First-principles data

gaseous As(NHMe)3, name: tris(methylamino)arsine; ωB97X-D3(BJ); shortest As–N bond length (central atom to ligand) 1.837 Å; center-to-ligand d_max(As–N) 1.853 Å; θ_min(N–As–N) 91 °; largest nitrogen–arsenic–nitrogen bond angle 106 °